Computed values

Within revTPSS, NiTa2 (I4/mmm) is found to have a theoretical band gap of 0.00 eV. As measured, NiTa2 (C16, I4/mcm) has a band gap of 0 eV (a metal, no gap).

MnZrGe (P-62m) (120° spin configuration) was studied in AM05, where its theoretical band gap equals 0.00 eV.

Within DFT-LDA, Pb2GeHgTe4 (Cmmm) is found to have a theoretical band gap of 0.00 eV.

Within MS2, C10H12N2O8Te2 (P-1) is found to have a theoretical band gap of 2.91 eV.

Within DFT-LDA, 6R-TaSe2 (R3m) ((0001) in-plane biaxial strain of -1%) is found to have a theoretical band gap of 0.00 eV. Measurements on unstrained TaSe2 (phase not stated) find a band gap of 0 eV (a metal, no gap).

4H-SiC (P63mc) (+4.5% shear strain between [1-100] and [11-20]) was studied in GW (G0W0@r2SCAN), where its theoretical band gap equals 2.88 eV. In experiments on unstrained SiC (4H, P63mc), the band gap is 3.26 eV (300 K).

Within r2SCAN meta-GGA, Na2CsAsO4 (I-42m) is found to have a theoretical band gap of 4.09 eV.

CoMgGe (P4/nmm) (on the lattice of CoGaGe) was studied in DFT (PBEsol), where its theoretical band gap equals 0.00 eV.

GaIn2SbN4 (Amm2) (lattice parameters set to In2GaAlN4 values) was studied in DFT (PBEsol), where its theoretical band gap equals 0.00 eV.

Al3Ni2Cr (P4/mmm) ((001) plane strained biaxially by +2%, remaining dimensions unchanged) was studied in DFT (PBEsol) (remark: not the ground state), where its theoretical band gap equals 0.00 eV.

Within sX-LDA, Ba2Au2Te2Se (C2/m) (on the lattice of Ba2Ag2Te2Se) is found to have a theoretical band gap of 1.16 eV.

Within DFT (PBEsol), SnIn2Pd3Cu3Sb (Pm) ((001) plane strained biaxially by +1.5%, remaining dimensions unchanged) is found to have a theoretical band gap of 0.00 eV.

GeH8 (I-4m2) (external pressure of 1 GPa) was studied in DD-RSH-CAM, where its theoretical band gap equals 10.19 eV.

Al3Ga3ScN7 (Cm) (uniaxial [010] strain of -1.5%) was studied in HSE06 hybrid DFT, where its theoretical band gap equals 3.97 eV.

Te2Se (R3m) ((0001) plane strained biaxially by +2.4%, remaining dimensions unchanged) was studied in DFT-LDA, where its theoretical band gap equals 0.23 eV.

Within HSE06 hybrid DFT, Nb4Ta5 (Fmmm) (uniaxial [010] strain of -1.5%) is found to have a theoretical band gap of 0.00 eV.

Within HSE12s, Co2Ni2Mo3Ta (Fmm2) is found to have a theoretical band gap of 0.00 eV.

Within HSE06 hybrid DFT, Pt3LaGe (P4mm) is found to have a theoretical band gap of 0.00 eV.

Within HSE12s+SOC, IrSr2 (Fm-3m) is found to have a theoretical band gap of 0.00 eV.

Within DFT (PBEsol), Sc6TeSe (Amm2) ((001) in-plane biaxial strain of +3%) is found to have a theoretical band gap of 0.00 eV.

Within WC, GaInSc2N4 (Ima2) is found to have a theoretical band gap of 1.90 eV.

NbLu2LiO6 (P21/c) was studied in r2SCAN meta-GGA, where its theoretical band gap equals 3.99 eV.

Within HSE06 hybrid DFT, CdUCa2O6 (Fm-3m) is found to have a theoretical band gap of 3.60 eV.

Within HSE06 hybrid DFT, Li2Ba2AsBi (P-6m2) is found to have a theoretical band gap of 1.20 eV.

InAlIr2 (P-3m1) was studied in MS2, where its theoretical band gap equals 0.00 eV.

Sn2V (P6422) was studied in DFT (PBEsol), where its theoretical band gap equals 0.00 eV.

Within BLYP+SOC, PbPtU (P-62m) is found to have a theoretical band gap of 0.00 eV.

Within LC-ωPBE, VCaAsO6 (P312) is found to have a theoretical band gap of 8.49 eV.

FeIrPdGa (F-43m) was studied in PBEsol+DMFT, where its theoretical band gap equals 0.00 eV.

Within DFT (PBEsol), Co6UGe6 (P6/mmm) (uniaxial [11-20] strain of +2.4%) is found to have a theoretical band gap of 0.00 eV.

Nb3W2Mo4 (P-3m1) was studied in DFT (PBEsol), where its theoretical band gap equals 0.00 eV.

Within rSCAN, Nb4HfN5 (C2/m) is found to have a theoretical band gap of 0.00 eV.